First-principles data

[PBEsol] BaNi2Si, (100) film, about 10 Å thick, with Sr for the outermost Ba: average nearest-neighbor distance ⟨d_NN⟩ = 2.464 Å, vertical distance between the top and bottom atoms = 8.469 Å, distance from a substituted site to the nearest host atom in the film = 2.980 Å